Calculated properties

cubic CoSi2(110) on top of tetragonal AgGaSe2(101)
functional: r2SCAN+rVV10
remark: this method failed a lab check: work of separation
ideal work of separation (W_sep): 1.29 J m⁻²

orthorhombic Ca3SiO(001) on top of tetragonal MgF2(110)
functional: r2SCAN+rVV10
ideal work of separation (W_sep): 0.875 J m⁻²
shortest interatomic distance across the interface: 2.34 angstrom
interface dipole Δ: -0.855 eV

P63/mmc Ti2AlN(0001) on P63/mmc Ti2InN(0001), fit 2
functional: r2SCAN+rVV10
ideal work of separation (W_sep): 5.12 J m⁻²
shortest interatomic distance across the interface: 3.00 angstrom
contact potential difference Φ(Ti2AlN) − Φ(Ti2InN): 0.0495 eV

Fm-3m Au(110) on I23 Bi12GeO20(110)
functional: r2SCAN+rVV10
remark: this method failed a lab check: work of separation
ideal work of separation (W_sep): 0.750 J m⁻²

bct In(101) on top of orthorhombic Ag3Sn(100)
functional: r2SCAN+rVV10
ideal work of separation (W_sep): 1.33 J m⁻²
shortest interatomic distance across the interface: 2.90 angstrom
contact potential difference Φ(In) − Φ(Ag3Sn): -0.575 eV

cubic OsSi(100) on top of tetragonal CaO2(001)
functional: r2SCAN+rVV10
ideal work of separation (W_sep): 5.64 J m⁻²
shortest interatomic distance across the interface: 1.64 angstrom
interface dipole Δ: 1.93 eV

cubic Sr3SnO(110) on top of cubic InAs(110)
functional: r2SCAN+rVV10
remark: this method failed a lab check: work of separation
ideal work of separation (W_sep): 0.997 J m⁻²

Pm-3m FeNi3(111) on Fm-3m Ni(111)
functional: r2SCAN+rVV10
ideal work of separation (W_sep): 5.04 J m⁻²
shortest interatomic distance across the interface: 2.46 angstrom
contact potential difference Φ(FeNi3) − Φ(Ni): 0.218 eV

Co(0001) on LaAlO3(11−20) (rhombohedral perovskite structure)
functional: r2SCAN+rVV10
remark: this method failed a lab check: a work of adhesion's change between two substrates
separation work: 1.37 J m⁻²
Wad (capped at 2γ_metal): 1.37 J m⁻²
contact angle θ: 118 °

body-centered cubic W(110) on top of orthorhombic Cu3Sn(001)
functional: r2SCAN+rVV10
ideal work of separation (W_sep): 3.37 J m⁻²
shortest interatomic distance across the interface: 2.60 angstrom
contact potential difference Φ(W) − Φ(Cu3Sn): 0.317 eV

cubic RhSi(110) on top of tetragonal InGaP2(112) [zincblende (110)]
functional: r2SCAN+rVV10
remark: this method failed a lab check: work of separation
ideal work of separation (W_sep): 1.41 J m⁻²

P-3m1 Nd2O2Se(0001) on P21/m In6S7(101)
functional: r2SCAN+rVV10
ideal work of separation (W_sep): 0.551 J m⁻²
shortest interatomic distance across the interface: 2.12 angstrom
interface dipole Δ: -0.635 eV

P4/nmm SmSF(001) on F-43m BP(110)
functional: r2SCAN+rVV10
ideal work of separation (W_sep): 0.256 J m⁻²
shortest interatomic distance across the interface: 1.98 angstrom
interface dipole Δ: -0.577 eV

rhombohedral MoB2(10-14) on top of rutile-type RuO2(110), fit 2
functional: r2SCAN+rVV10
ideal work of separation (W_sep): 3.13 J m⁻²
shortest interatomic distance across the interface: 1.37 angstrom
contact potential difference Φ(MoB2) − Φ(RuO2): -0.750 eV

inverse perovskite Ti3InN(100) on top of hexagonal Ru(10-10)
functional: r2SCAN+rVV10
ideal work of separation (W_sep): 5.00 J m⁻²
shortest interatomic distance across the interface: 2.26 angstrom
contact potential difference Φ(Ti3InN) − Φ(Ru): -1.18 eV

cubic RuAl(110) on top of cubic CoSi2(110)
functional: r2SCAN+rVV10
ideal work of separation (W_sep): 4.51 J m⁻²
shortest interatomic distance across the interface: 2.40 angstrom
contact potential difference Φ(RuAl) − Φ(CoSi2): -0.233 eV

tetragonal Sn(100) on top of cubic AcH2(110)
functional: r2SCAN+rVV10
ideal work of separation (W_sep): 1.21 J m⁻²
shortest interatomic distance across the interface: 3.20 angstrom
contact potential difference Φ(Sn) − Φ(AcH2): 2.28 eV

cubic TaN(100) on top of tetragonal Ba3In2O6(001)
functional: r2SCAN+rVV10
remark: this method failed a lab check: work of separation
ideal work of separation (W_sep): 1.67 J m⁻²

cubic MgPd(100) on top of tetragonal BaTe2(112)
functional: r2SCAN+rVV10
remark: this method failed a lab check: work of separation
ideal work of separation (W_sep): 1.62 J m⁻²

cubic GaAs(111)B on top of SnSe(100) [Pnma]
functional: r2SCAN+rVV10
ideal work of separation (W_sep): 0.554 J m⁻²
shortest interatomic distance across the interface: 2.34 angstrom
interface dipole Δ: 0.605 eV

pyrite-type PdAs2(100) on top of orthorhombic PtGeSe(010)
functional: r2SCAN+rVV10
remark: this method failed a lab check: work of separation
ideal work of separation (W_sep): 1.97 J m⁻²

bct In(001) on top of cubic La(100)
functional: r2SCAN+rVV10
ideal work of separation (W_sep): 1.90 J m⁻²
shortest interatomic distance across the interface: 3.15 angstrom
contact potential difference Φ(In) − Φ(La): 1.26 eV

C2/m Al2O3(100) on F-43m GaAs(100)
functional: r2SCAN+rVV10
ideal work of separation (W_sep): 0.468 J m⁻²
shortest interatomic distance across the interface: 2.18 angstrom
interface dipole Δ: -0.877 eV

P-3m1 ZrTe2(0001) on Fm-3m TbAs(100)
functional: r2SCAN+rVV10
ideal work of separation (W_sep): 0.489 J m⁻²
shortest interatomic distance across the interface: 3.30 angstrom
contact potential difference Φ(ZrTe2) − Φ(TbAs): 1.08 eV

3C-Ag(111) on top of orthorhombic LaBO3(011)
functional: r2SCAN+rVV10
remark: this method failed a lab check: work of separation
ideal work of separation (W_sep): 0.563 J m⁻²

full-Heusler Co2FeSi(100) on top of orthorhombic CuSe2(101)
functional: r2SCAN+rVV10
ideal work of separation (W_sep): 2.79 J m⁻²
shortest interatomic distance across the interface: 2.27 angstrom
contact potential difference Φ(Co2FeSi) − Φ(CuSe2): -0.982 eV

orthorhombic InGaN2(100) [wurtzite (11-20)] on top of tetragonal BaCu2O2(001), fit 2
functional: r2SCAN+rVV10
ideal work of separation (W_sep): 2.53 J m⁻²
shortest interatomic distance across the interface: 1.85 angstrom
interface dipole Δ: 1.76 eV

orthorhombic Ag3PS4(100) on top of cubic BAs(110), fit 2
functional: r2SCAN+rVV10
ideal work of separation (W_sep): 0.897 J m⁻²
shortest interatomic distance across the interface: 1.92 angstrom
interface dipole Δ: -0.00290 eV

tetragonal Sr4As2O(001) on top of monoclinic MgWO4(010)
functional: r2SCAN+rVV10
ideal work of separation (W_sep): 1.16 J m⁻²
shortest interatomic distance across the interface: 2.56 angstrom
interface dipole Δ: -0.553 eV

I23 Bi12SiO20(110) on R-3m B(11-20)
functional: r2SCAN+rVV10
ideal work of separation (W_sep): 2.48 J m⁻²
shortest interatomic distance across the interface: 1.42 angstrom
interface dipole Δ: -0.799 eV

hexagonal MoS2(0001) on top of cubic Ar(111)
functional: r2SCAN+rVV10
ideal work of separation (W_sep): 0.143 J m⁻²
shortest interatomic distance across the interface: 3.76 angstrom
interface dipole Δ: 0.0638 eV

high-temperature BaSiO3(001) on top of tetragonal GeO2(100)
functional: r2SCAN+rVV10
ideal work of separation (W_sep): 0.871 J m⁻²
shortest interatomic distance across the interface: 1.93 angstrom
interface dipole Δ: -4.17 eV